Simulation summary

Crystal; Space group; System; Theory; Volume [Å³/atom]
NaSrTa2O6; Cmmm; -2% biaxial strain in the (001) plane; PET-OMAD-S (machine-learned potential); 12.2
Na2ZrMoO6; R3, no. 146; -; GGA-PBE; 12.6